Computed values

Within r2SCAN, Y2Cu2Si3 in Cmcm, #63 is found to have a CIELAB lightness L* of 76, an a* value of -1, a b* coordinate in CIELAB colour space of 0.00 and a C*_ab of 1.
Y2PdCuAl4 in Amm2 was studied in r2SCAN, where its CIELAB lightness L* equals 79, its a* value equals -2, its b* coordinate in CIELAB colour space equals 2 and its C*_ab equals 3.
Y5ZnAl4 in P4/mmm was studied in r2SCAN, where its CIELAB lightness L* equals 82, its a* value equals 1, its b* coordinate in CIELAB colour space equals 2 and its C*_ab equals 2.
Within r2SCAN+U, MnSbO4 in I41md is found to have a CIELAB lightness L* of 43, an a* value of 5, a b* coordinate in CIELAB colour space of -4 and a C*_ab of 6.